First-principles data

According to r²SCAN, SrMg$_{3}$Ir in P4/nmm has an ε$_{1}$ at 633 nm of 7.7 and an imaginary relative permittivity (2nk) at 633 nm of 12. At the r2SCAN+rVV10 shifted to the HSE06 gap level, C$_{12}$H$_{10}$N$_{4}$O$_{3}$ in P-1 shows an optical absorption edge at 1 μm⁻¹ (direct transitions only) of 2.86 eV, a theoretical E$_{onset}$ − E$_{g}$ of 0.13 eV, an optical absorption edge at 10 μm⁻¹ (direct transitions only) of 3.76 eV, an α$_{dir}$(589 nm) of 0.00 per μm and an ideal solar cell efficiency η (thickness L = 0.5 μm, direct absorption) of 5.9 %. According to r²SCAN, Ti$_{4}$Rh$_{2}$N in Fd-3m has an ε$_{1}$ at 633 nm of 6.5 and an imaginary relative permittivity (2nk) at 633 nm of 19. According to r²SCAN, CoPdIn$_{2}$ in P4/mmm has an unscreened free-electron (Drude) plasma energy of 6.22 eV, a minimum unscreened ħω_p over polarizations of 5.30 eV, a position of the lowest plasmon resonance of 12.10 eV, a total solar absorptance of an opaque surface of 42 %, a T$_{vis}$ of a 10 nm film of 31 % and a hyperbolic bandwidth of 0.00 eV. According to r2SCAN+rVV10, C$_{17}$H$_{20}$O$_{3}$ in P-1 has a Bader partial charge averaged over C sites of 0.17 e, a Bader partial charge averaged over H sites of 0.03 e and a Bader partial charge averaged over O sites of -1.19 e. At the r2SCAN+rVV10 level, Ti$_{3}$IrSe$_{8}$ in R-3m shows a Fermi-level density of states of 0.37 per eV per atom. According to r2SCAN+rVV10, Fr$_{6}$RaCl$_{8}$ in Fm-3m has a volume per atom of 47.0 A^3/atom. According to r2SCAN+rVV10, C$_{9}$H$_{11}$BO$_{4}$ in P-1 has a H–O nearest-neighbor distance of 0.98 Å, a C–H nearest-neighbor distance of 1.08 Å, a B–O nearest-neighbor distance of 1.35 Å, a C–O nearest-neighbor distance of 1.35 Å and a smallest carbon–carbon separation d$_{min}$ of 1.39 Å. At the r²SCAN level, Fr$_{2}$NiH$_{4}$ in P4$_{2}$/mnm shows a Bader partial charge averaged over Fr sites of 0.80 e, a Bader partial charge averaged over Ni sites of 0.20 e and a Bader partial charge averaged over H sites of -0.45 e. According to r²SCAN, La2Ag3Sn2 in C2/m has a worst-axis ρ$_{0λ}$ of 32.1 ×10⁻¹⁶ Ω m². At the r²SCAN level, dietzeite (Ca$_{2}$CrO$_{4}$(IO$_{3}$)$_{2}$·H$_{2}$O) shows a number of 2p electrons per oxygen atom in filled states of 4.9 and a VBM-referenced center of mass of the occupied O 2p partial DOS of -1.98 eV. According to r2SCAN+U, MgV$_{5}$O$_{10}$ in P1 has an effective mass of electrons (30° from the normal to the a–c plane) of 3.0 m0, an electron m* at 31° relative to the a–b plane normal of 12 m0 and an electron mass 11° off the a-axis of 14 m0. At the r²SCAN level, Ca2Rh3IrAs4 in P-4m2 shows a formation energy from the elements of -0.79 eV per atom. At the r²SCAN level, zircon-type NbBO$_{4}$ shows a shear modulus G of 158 GPa, a Young's modulus E of 399 GPa, a Poisson ratio (ν) of 0.26, a density ρ of 5.23 g/cc, a bulk modulus of elasticity of 273 GPa and a Ranganathan–Ostoja-Starzewski anisotropy index of 0.69. As measured, it has a density of 5.27 g/cm³ (zircon type, X-ray density). According to r²SCAN, Ca$_{3}$Pt$_{3}$Ge in C2/m has an interband imaginary permittivity ε″ at 3 eV of 10 and an interband imaginary permittivity ε″ at 5 eV of 5.4. At the r²SCAN level, LaRhIrP$_{2}$ in P4/nmm shows an ε$_{1}$ at 633 nm of 2.3 and an imaginary relative permittivity (2nk) at 633 nm of 15.